Simulation summary

| crystal | symmetry | functional | result |
|---|---|---|---|
| CsAuTiSe3 | C2/m, #12 | r2SCAN+rVV10 | average Bader charge of Cs 0.83 e; average Bader charge of Au -0.18 e; average Bader charge of Ti 1.68 e; average Bader charge of Se -0.77 e |
| YMn4Se8 | R-3m, #166 | DFT (r2SCAN) | shortest Mn–Se distance 2.54 Å; shortest Y–Se distance 2.82 Å |
| KEu2MoO6 | C2/m | DFT (r2SCAN) | on-site magnetic moment m_Mo 0.04 μ_B |
| RhPt9In2 | P4/mmm, #123 | DFT (r2SCAN) | size of the spin moment per rhodium atom with spin-orbit interaction included 1.03 μ_B; net spin moment with SOC 2.29 μB per formula unit |